* Y4Sn3 (I-43d), neutral Y vacancy, 28-atom cell, Y-rich: r2SCAN+SOC (remark: doubtful: it includes the strain energy of another functional's geometry) defect formation energy 3.18 eV
* NbSi2Zr2 (P4/mbm), V_Zr (q = 0), 30-atom simulation cell, with respect to the elemental phases: r²SCAN defect formation energy 4.90 eV
* Ge2IrLaSi (I4mm), Ge_Si (q = 0), 25-atom simulation cell, with respect to the elemental phases: PET-OMat-S (machine-learned potential) defect formation energy 0.15 eV
* In2La2NiPt3 (P3m1), Ni_Pt (q = 0) (next to 3 In, 4 La, 1 Ni and 3 Pt), 32-atom simulation cell, with respect to the elemental phases: r2SCAN+rVV10 defect formation energy 1.34 eV